| compound | system | functional | remark | maximum Gibbs energy rise from the reactants or any minimum to a later transition state at 80 °C [kJ/mol] | log10 of the pseudo-first-order Eyring rate constant per bond in s⁻¹ at 80 °C and 1 mol/L etchant |
|---|---|---|---|---|---|
| aqueous cleavage of the Zn-O bond of Zn(OH)(H2O)2-OIn(OH)2(H2O) (a cluster model of an oxide of In, Ga, Zn or Sn, such as IGZO or ITO) by H2O2 (keeping its O-O bond) | explicit solvation by 3 further H2O, 1 mol dm⁻³ etchant, mechanism in which the metal first coordinates the new ligand | ωB97M-V/SMD//B3LYP-D4 | this method missed its lab check; the change with temperature is unreliable; the metal has fewer neighbors than in many solids, so may react far more easily than its film; the metal may hold too few waters; ωB97M-V's barriers on metals are below measured ones; forms with a further bridge, which can be much lower, were left out | 34.1 | 7.8 |